First-principles data

Compound; Symmetry; Case; Functional; Remark; Result
GeSi3; P3m1; P substituting for Si (site 8 of 12), 1 in 48; DFT-PBEsol; doubtful: the moment doesn't fit the electron count, so bands are partly filled on this k-mesh; "net spin moment of the cell 0.741 μB; largest spin moment on one atom 0.030 μB"
monoclinic SnVSe4; P2/m; nanosheet, 2L; r2SCAN+rVV10; -; work function 5.90 eV
TlYS2; R-3m; (11-20) surface, 7.9 Å film; DFT-r2SCAN; -; electron affinity 2.79 eV
orthorhombic AgTa2; Cmmm; -; DFT-r2SCAN; -; "lattice constant a 4.398 Å; lattice constant b 10.67 Å; lattice constant c 4.506 Å"